Computed values

When ScZrNi2 [Amm2] is calculated with r2SCAN meta-GGA, the volume is 16 Å³/atom.
When ScTh2PS4 [Pbam] is calculated with r2SCAN meta-GGA, the net magnetic moment is 0.0 μB/atom.